Compound  Symmetry  Case  Functional  Remark  Result
rutile SnO2  -  missing O atom, charge +1, spin 1/2, about C2v symmetry, nucleus: Sn with 5 O at 1.98 to 2.04 Å, 3.98 Å from the atom with the most spin  DD-PBE0 on HSE06 geometries  the isotropic part lacks core polarization  isotropic ¹¹⁹Sn hyperfine coupling constant A_iso -997 MHz; anisotropic ¹¹⁹Sn hyperfine coupling constant b (A∥ = a + 2b) -31.0 MHz
isolated neutral Si–Ta diatomic system  -  pair energy minus the sum of the isolated-atom energies, lowest state found  scalar-relativistic LDA  not checked against measurements; lacks spin-orbit coupling, which matters here  E_int at R = 0.9 Å 180.8 eV; E_int at R = 1 Å 114.2 eV; E_int at R = 1.1 Å 71.38 eV; E_int at R = 1.2 Å 44.62 eV; E_int at R = 1.3 Å 27.88 eV; E_int at R = 1.4 Å 17.13 eV
GaAs(001)-β2(2×4), clean  -  reaction SiH4(g) → SiH3* + H* (dissociative adsorption) at the two atoms of one dimer (bare As and bare As), topmost dimer, cell area 2.55 nm²  r2SCAN+rVV10  -  R(Si-As) in the transition-state geometry, new bond 2.42 Å; R(H-As) in the transition-state geometry, new bond 1.82 Å; TS bond length of the Si–H bond that is cleaved 1.95 Å; lower limit of the transition-state imaginary frequency 408 cm-1
a-Si3N4 surface at coverages of 4.3 nm⁻² for NH2 and 4.3 nm⁻² for NH  -  I atom (bonded to Hf; one of 4 alike) of intact adsorbed HfI4, areal coverage of 0.86 per square nanometer  PBEsol ΔSCF on r2SCAN+rVV10 geometries  its lab check passed, but had no case like this; one small patch, and a learned potential made the glass; the surface is metastable, as it has a lower form; at best metastable, as a reacted form is lower  I 3d5/2 core-level binding energy (CLBE, from the surface's pre-adsorption vacuum level, aligned to one measured peak) 623.07 eV
bare (10-10) facet of hexagonal wurtzite ZnO  -  surface O atom (bonded to 3 Zn, and to Mo of the adsorbate; 0.1 Å above the adsorbate-free surface's top heavy atom; O-Zn 2.00 to 2.10 Å, O-adsorbate Mo 2.10 Å) beside the adsorbed product of the step MoO2Cl2 → MoO2Cl* + Cl*, areal coverage of 0.75 per square nanometer  HSE06 ΔSCF on r2SCAN+rVV10 geometries  its lab check passed, but had no case like this; the product may have lower forms  O 1s core-level binding energy (CLBE, from the surface's pre-adsorption vacuum level, aligned to one measured peak) 535.83 eV; binding energy offset of the oxygen 1s photoemission peak from the substrate's own peak 0.46 eV
Si  -  monovacancy paired with Ge at a substitutional site, charge -1, spin 3/2, about C3v symmetry, nucleus: Ge with 3 Si at 2.44 Å, part of the defect, 3.43 Å from the atom with the most spin  HSE06  the ground state is unsure; the isotropic part lacks core polarization  smallest-magnitude principal value of the ⁷³Ge hyperfine tensor -91.5 MHz; intermediate-magnitude principal value of the ⁷³Ge hyperfine tensor -91.5 MHz; principal ⁷³Ge HFCC of greatest magnitude -103 MHz
ZnInGaO4  R3m, #160  Na interstitial  DD-RSH-CAM + a hydrogenic model with r2SCAN's band mass  a lower state may be missing; the host's gap may be too wide; this method missed its lab check  (1+/0) charge transition level above the VBM 4.44 eV; (1+/0) charge transition level below the CBM 0.03 eV
reaction RhCl(CO)(g) + e⁻ → Rh(CO)(g) + Cl⁻(g)  -  -  ωB97M-V//ωB97X-D3(BJ)  not checked against measurements; a ground state's spin is unsure  0 K thermochemical threshold energy -0.30 eV
B2 YCd  Pm-3m  r2SCAN structure  LAK + Boltzmann transport with a constant mean free path  the same calculation in r2SCAN missed its lab check  weak-field ordinary Hall coefficient at 295 K 1.63 ×10⁻¹⁰ m³/C
2H-MoSe2  -  C-on-Mo substitution  DD-RSH-CAM  a charge may not be stable  luminescence band width at 300 K for capture of an electron by the defect with charge 0 0.23 eV
amorphous Ga-Zn mixed oxide with a molar Ga-to-Zn ratio of 1:1  -  O atom (bonded to 1 Ga and 2 Zn; 2.97 Å from the defect) at interstitial H (charge -1; as a hydroxyl; nearest metals Zn at 2.3 Å, Ga at 2.3 Å, Ga at 2.5 Å, Ga at 3.2 Å and Zn at 3.3 Å)  LAK on r2SCAN geometries  such values missed their lab check; a learned potential made the glass; it may ionize in a larger cell; metals trap two of the electrons, and in HSE06 such forms are almost never as stable as charge +1; includes a lasting rearrangement of the glass; the sign means little, as η is near 1  C_Q(¹⁷O) -3.80 MHz
a single Co adatom on Co(0001) with Zn in a quarter of its top layer  -  -  transition-state theory on r2SCAN+rVV10 with RPBE's prefactor  not checked against measurements; the added element's arrangement is assumed  single-path hopping rate in the most favorable direction at 25 °C 110 s⁻¹; single-path hopping rate in the most favorable direction at 100 °C 15000 s⁻¹; single-path hopping rate in the most favorable direction at 250 °C 3.7e+06 s⁻¹; single-path hopping rate in the most favorable direction at 400 °C 7.9e+07 s⁻¹
gas-phase ion-pair formation e⁻ + ZnMe(nPr) → Zn(nPr)⁺ + CH3⁻ + e⁻  -  -  r2SCAN-D4//ωB97X-D3(BJ)  not checked against measurements  0 K thermochemical threshold energy 9.93 eV
C5H5 adsorbed on Ni(111)  -  simulation cell of 1.32 nm² in the surface plane  rev-vdW-DF2  at best metastable in rev-vdW-DF2  eΦ at an adsorbate coverage of 3.8 per nm² 4.00 eV; mean net charge per adsorbate from Bader analysis, coverage 3.8 per nm² -0.38 e
gaseous Hf(MeCp)2Me⁺  -  singlet, cation of: methylbis(methylcyclopentadienyl)hafnium  ωB97X-D3(BJ)  -  Hirshfeld charge on Hf 0.72 e; Hirshfeld charge on each methylcyclopentadienyl ligand 0.22 e; methyl ligand charge (Hirshfeld) -0.17 e
gallium and niobium co-doped ZrO2, monoclinic P21/c polymorph, 3.12% and 3.12% of cation sites respectively  -  cell and ions relaxed to zero stress, single Zr30GaNbO64 SQS cell  HSE06  -  one third of the trace of the static dielectric tensor at fixed strain 19.8; smallest principal component of the clamped static dielectric tensor 16.7; ε2^S (static, ε1^S ≤ ε2^S ≤ ε3^S, principal values) 20.5; largest principal low-frequency dielectric constant, clamped (fixed strain) 22.3
Lu2ReC2  Pnma  r2SCAN structure, axes b < a < c  PBEsol + Boltzmann transport with a constant mean free path  not checked against measurements  transverse Lorentz-force magnetoresistance Δρ/ρ (mean over three axes, B × MFP = 100 T nm) 1.7 %; transverse Lorentz-force magnetoresistance Δρ/ρ (mean over three axes, B × MFP = 1000 T nm) 40 %; orbital magnetoresistance with field parallel to current (average of three axes, B times mean free path = 100 T nm) 0.90 %; orbital magnetoresistance with field parallel to current (average of three axes, B times mean free path = 1000 T nm) 21 %
monoclinic ZrO2(-111), hydroxylated (4.5 bridging OH per nm²)  -  reaction [C4H9S]* + Ru(EtCp)2 → EtCp* + [C4H9S]Ru(EtCp)* (Ru(EtCp)2 = bis(ethylcyclopentadienyl)ruthenium) at a full inhibitor layer of butanethiol (bound by BuSH + OH* → C4H9S* + H2O; 3.0 per nm²), less one molecule per cell,, cell footprint 1.33 nm², gas pressure set to 10 Pa  transition-state theory on HSE06-D3(BJ)//r2SCAN+rVV10  not checked against measurements; from a constrained structure, not a true saddle; with estimated vibrations  log10 of the first-order rate constant for reaction of the adsorbed species, in s⁻¹, at 250 °C -8.7
Ni2Al3  P-3m1, #164  missing Al atom  PBEsol + transition-state theory with r2SCAN vibrations  the same calculation in r2SCAN missed its lab check on diffusion in compounds  log10 of the defect diffusion coefficient along the c axis in cm²/s at 300 °C -10.7
NO adsorbed on TiN(111) terminated by a complete O layer on the sites of the next N layer  -  molecular adsorption, coverage 1.08 nm⁻²  rev-vdW-DF2  not checked against measurements; an idealized termination; a bond of the surface opens  adsorption energy (negative if bound) -0.92 eV
gas-phase dissociative electron attachment e⁻ + Si(OMe)2(OtBu) → Si(OMe)(OtBu) + OCH3⁻  -  -  ωB97M-V//ωB97X-D3(BJ)  not checked against measurements  0 K thermochemical threshold energy 1.18 eV
scission of SiCl2I* into SiCl2* and I* on the (100) face of the δ phase of Ni2Si terminated by Ni (axes b < a < c)  -  -  RPBE//rev-vdW-DF2  a bond is so stretched that an adsorbate may be little more than its pieces  Ea from the adsorbed reactant 0.21 eV
AlN(10-10), with one NH2 on each top Al and one H on each top N  -  band of the antisymmetric N-H stretch of weakly hydrogen-bonded NH2 bonded to Al and Hf (one mode per cell) at the reacting site after the step N-H* + Hf(NEtMe)4 → N-Hf(NEtMe)3* + HNEtMe, 0.9 nm² cell  rev-vdW-DF2  the product may have lower forms  vibrational frequency in the harmonic approximation 3322 cm-1
amorphous AlF3  -  reaction Al* + F* + Al(CH3)3(g) → Al(CH3)* + AlF(CH3)2(g) at a top Al atom (originally bonded to 5 F), 1.39 nm² cell  HSE06-D3(BJ)//r2SCAN+rVV10  not checked against measurements; one site of one small amorphous model  reaction energy for uptake of the ligand -0.24 eV